Relaxed structures from a DFT study of the gas-phase ligand exchange MoF6 + In(CH3)3 → Mo(CH3)F5 + In(CH3)2F

They can include metastable forms and fragments. Learned potentials proposed many of the starting structures.

The products' complex (3 C, 6 F, 9 H, 1 In and 1 Mo atoms, singlet), relaxed in ωB97X-D3(BJ):
20
pbc="F F F"
Mo -1.658 -0.151 -0.61
F -1.663 -1.437 0.698
F -0.884 1.325 -1.437
F 0.316 -0.684 -0.474
F -3.084 -1.155 -1.231
F -3.017 1.039 -0.349
F -0.896 0.882 0.99
In 1.217 0.406 1.224
C 2.154 2.01 0.229
H 2.682 1.626 -0.657
H 1.37 2.703 -0.108
H 2.871 2.543 0.868
C -1.067 -0.917 -2.506
H -1.087 -2.011 -2.397
H -1.842 -0.577 -3.205
H -0.075 -0.536 -2.758
C 1.18 -1.062 2.737
H 1.622 -1.994 2.353
H 0.13 -1.256 2.997
H 1.731 -0.753 3.636
